Computed values

GeSSe in P21/m was studied in r2SCAN+rVV10 (remark: doubtful: it includes the strain energy of another functional's geometry), where its heat of formation equals -0.2 eV per atom.
Within DFT-PBEsol, LiAuSb in #129 is found to have a heat of formation of -0.2 eV per atom.
Within DFT-PBEsol, BaAl2HfO6 in #44 (remark: doubtful: it includes the strain energy of another functional's geometry) is found to have a heat of formation of -3.0 eV per atom.
Within MACE-MPA-0 (machine-learned potential), BiInSb2Te6 in #160 (remark: doubtful: it includes the strain energy of another functional's geometry) is found to have a heat of formation of -0.2 eV per atom.
Within DFT (LDA), ZrGeO4 in P21/c (remark: doubtful: it includes the strain energy of another functional's geometry) is found to have a heat of formation of -2.9 eV per atom.
LuScO2Br2 in #99 was studied in optB88-vdW, where its heat of formation equals -3.2 eV per atom.
Pt5PdGe2Si in #38 was studied in DFT-PBEsol, where its heat of formation equals -0.5 eV per atom.
AlGa5N6 in #8 was studied in MACE-MPA-0 (machine-learned potential), where its heat of formation equals -0.7 eV per atom.
ordered Sn0.25Ge0.25Si0.5O2 in #35 was studied in DFT-PBE, where its heat of formation equals -2.0 eV per atom.
MnPtNi6 in #25 was studied in DFT-PBEsol, where its heat of formation equals 0.0 eV per atom.
ordered W0.5Mo0.5N in #156 was studied in PET-OMat-S (machine-learned potential), where its heat of formation equals -0.2 eV per atom.
Co10B4CTe in I422 was studied in DFT-PBE, where its heat of formation equals 0.0 eV per atom.